Computed values

When rhombohedral BaPdInGa in R3m, no. 160 is calculated with r2SCAN, the cell volume per atom is 27.0 Å3/atom.

We ran r2SCAN on monoclinic W9Mo2Si16 in C2, no. 5 (intermediate pair) (remark: doubtful) and found that its defect–defect interaction energy (negative if attractive) is -1.429 eV.

We ran rVV10 on a (110)-oriented surface of cubic CaLaInGa in F-43m, no. 216 (10.7 Å slab) (remark: doubtful: it includes the strain energy of another functional's geometry) and found that its surface energy γ is 0.81 J/m².

We ran HSE03 on a (100)-oriented surface of orthorhombic YNiGe2 in Cmcm, no. 63 (8.1 Å slab) and found that its electronic density of states near the Fermi level (within about 0.2 eV) is 0.438 states/eV per atom.

When a (001)-oriented surface of orthorhombic FeCo5Ga6 in Immm, no. 71 (6.0 Å slab) is calculated with HISS (remark: doubtful: it includes the strain energy of another functional's geometry), the surface energy γ is -0.17 J/m².

When a (100)-oriented surface of monoclinic Pd5Ag7 in C2/m, no. 12 (19.3 Å slab) is calculated with WC, the electron work function is 4.90 eV.

We ran PBEsol on the (100) surface of TbAgTe2 in P-421m (13.9 Å film) (remark: not the ground state) and found that its nearest-neighbor distance averaged over all atoms is 2.824 angstrom, its film thickness t from the outermost nuclear positions is 13.94 angstrom and its separation of the closest pair of atoms is 2.680 angstrom.

When orthorhombic Zr4InBi in Cmmm, no. 65 is calculated with r2SCAN, the cell volume per atom is 23.1 Å3/atom.

When the (100) surface of LaYSbO2 in I4mm (9.8 Å film) is calculated with HSE06, the calculated band gap is 0.00 eV.

When the (100) surface of LaCo2P2 in P4/nmm (4.0 Å film) is calculated with r2SCAN (remark: doubtful), the calculated band gap is 0.00 eV. When bulk LaCo2P2 (I4/mmm) is measured, the band gap is 0 eV (a metal, no gap).

We ran vdW-DF-cx on a neutral Zr_Fe center in tetragonal FeZrAs2 in P4/nmm, no. 129 (relative to the pure elements, supercell of 32 atoms) (remark: doubtful: it includes the strain energy of another functional's geometry) and found that its formation energy is 1.06 eV.

We ran HSE06 on tetragonal Cu2CrSe4 in I-42m, no. 121 and found that its calculated largest eigenvalue gap in the neighborhood of the Fermi level is 0.868 eV and its calculated energy of the lowest unoccupied state relative to the highest occupied state is 0.868 eV.

When a neutral Al_Ag center in rhombohedral Co2AgAl2 in R3m, no. 160 (relative to the pure elements, supercell of 35 atoms) is calculated with r²SCAN+rVV10 (remark: doubtful: it includes the strain energy of another functional's geometry), the formation energy is -0.82 eV.

We ran LDA on a neutral V_Zn center (site 2 of 2) in triclinic NiCu7Zn4 in P-1, no. 2 (relative to the pure elements, supercell of 24 atoms) (remark: doubtful: it includes the strain energy of another functional's geometry) and found that its formation energy is 1.58 eV.

We ran DD-r²SCANH on a Ta_Lu center in scheelite LuVO4 (substitution level 1/4) (remark: doubtful) and found that its calculated largest eigenvalue gap in the neighborhood of the Fermi level is 1.664 eV. As measured, undoped LuVO4 (I41/amd) has a band gap of 3.8 eV (single crystal).

We ran PBEsol on an O_S center in triclinic BaAg2SiSTe3 in P1, no. 1 (substitution level 1/4) and found that its ΔE_sub is -1.82 eV.

We ran r²SCAN+D3(BJ)-ATM on hexagonal Ag3ZnIn3 in P6_3/mmc, no. 194 and found that its electronic density of states near the Fermi level (within about 0.4 eV) is 0.328 states/eV per atom.

We ran EV93 on rhombohedral Sn2BiSbSe6 in R3, no. 146 and found that its median optical transition energy is 3.202 eV.

We ran mBEEF on Te substituting for As (next to 3 Al and 1 In) in In2Al2AsSb3 in Cm (1 in 6) (remark: doubtful) and found that its total spin magnetic moment of the cell is 0.334 μ_B and its largest local magnetic moment (spin contribution) is 0.018 μ_B.

We ran evGW0@r²SCAN on tetragonal Cs2HfBr4ClI in I4mm, no. 107 and found that its calculated band gap is 5.58 eV.

When monoclinic Zn2Ge2AsSb3 in C2, no. 5 is calculated with r2SCAN, the formation energy is -0.08 eV atom⁻¹.

We ran PBEsol on a Ge_Sb center in Th3P4-type U3Sb4 (12.5% Ge substitution) and found that its total spin magnetic moment of the cell is 11.02 μ_B and its largest local magnetic moment (spin contribution) is 1.731 μ_B.

When a (110)-oriented surface of tetragonal Zr2TiNb2N5 in I4mm, no. 107 (4.4 Å slab) is calculated with PBEsol, the electron work function is 3.00 eV.

When a (010)-oriented surface of monoclinic CaYO2Cl in C2/m, no. 12 (5.9 Å slab) is calculated with r2SCAN, the ionization potential is 5.22 eV.